DFT results

When Rb3CeEr2S6 (C2/m) is calculated with r²SCAN+rVV10, the electron density of states mass is 1.3 m_e, the effective density of conduction states at 300 K is 3.6e+19 per cm³, the distance to the next conduction band of its spin is 0.01 eV, the hole density of states mass is 23 m_e, the effective density of valence states at 300 K is 2.7e+21 per cm³ and the distance to the next valence band of its spin is 1.97 eV.